Task: estimate the r²SCAN result for Ti2CoGe2 in No. 12 (P = 15 GPa).
Answer: V/N 14 Å^3/atom